Calculated properties

Formula  Space group  Theory  min. optical phonon freq. at Γ (imag. as negative) [cm⁻¹]
Ba₄GeBr₄  P-43m, #215  DFT-PBEsol  34.43